DFT results

compound, symmetry, system, method, result
cubic Mo (molybdenum), "Im3̄m, cubic", "antimony as a solute on the (110) face, Sb adsorbed on the terrace of unreconstructed stepped (5 4 1̄), with 11.5 Å terraces and step edges parallel to [11̄1], one adatom every 8.1 Å along the step direction", PBEsol, height above the unrelaxed terrace 2.05 Å; shortest Sb-Mo distance 2.69 Å
Pt, Fm-3m, "solute Co on the (111) surface, unreconstructed, with the B step (close-packed, with a triangular microfacet), on the vicinal (332) surface with terraces 12.8 Å wide, one Co per 8.3 Å of step, with Co as an adatom on the terrace, in an hcp hollow", PBEsol, height above the unrelaxed terrace 1.73 Å; shortest Co-Pt distance 2.37 Å
hexagonal Ru (elemental ruthenium), "P6₃/mmc, hexagonal", "atomic S adsorbate on the (0001)-oriented surface, sulfur bonded to 3 terrace ruthenium atoms in an fcc hollow in the middle of the terrace, one adsorbate per 8.1 Å of step, for the close-packed B step with a triangular microfacet on unreconstructed vicinal (011̄9), terraces of mean width 10.5 Å separated by alternating A and B steps", PBEsol, height above the unrelaxed terrace 1.71 Å; shortest S-Ru distance 2.31 Å
Cu, Fm-3m, "solute Ga on the (111) surface, unreconstructed, with the B step (close-packed, with a triangular microfacet), on the vicinal (332) surface with terraces 11.7 Å wide, one Ga per 7.6 Å of step, with Ga in place of a top-layer Cu atom in the terrace's middle", PBEsol, height above the unrelaxed terrace 0.18 Å; shortest Ga-Cu distance 2.52 Å